Q: What does DFT-LDA give for antipolar orthorhombic (Pbca) ZrO2 with Y on 3.12% of the cation sites and Ta on 3.12% of the cation sites (stress-free, one quasi-random Zr30YTaO64 cell) (remark: not checked against measurements)?
A: The relative energy (polar Pca2_1 phase = 0) is -13.9 meV per formula unit.